First-principles data

formula & case & method & remark & reaction energy (from the free gas and the empty glass, negative if favourable) [eV] \\
\hline
amorphous-phase MgSiO3 & reaction Mg-O + NH3 → Mg-NH2 + H-O of one molecule with one Mg-O bond, single typical site, bond length 1.96 Å, first shell of target Mg: 4 O, of leaving O: 1 Si and 3 Mg, angles to the bond at O: 90°, 95°, 156° & PBE0-D3(BJ) on r²SCAN+rVV10 geometries & the same calculation in r2SCAN+rVV10 missed its lab check on reaction energies; a learned potential made the glass; other bonds change too; the search is unsure in glasses with a metal; the attacked bond doesn't fully break & 1.28 \\